DFT results

With r2SCAN, we obtain for ordered W<sub>0.75</sub>Mo<sub>0.25</sub> in P4/mmm, #123 (remark: doubtful) an average Fermi velocity of 6.475 10⁵ m/s.
Calculations on L12 Al<sub>3</sub>Lu with revPBE (remark: doubtful) yield an average Fermi velocity of 7.950 10⁵ m/s.
With LDA, we obtain for nickeline (NiAs) (biaxial ε<sub>∥</sub> = +1%, (0001) plane) (remark: doubtful) an average Fermi velocity of 5.355 10⁵ m/s.
With PBEsol, we obtain for 4H-Ag in P6<sub>3</sub>/mmc, #194 (P63/mmc before relaxation) (remark: doubtful) an average Fermi velocity of 13.63 10⁵ m/s.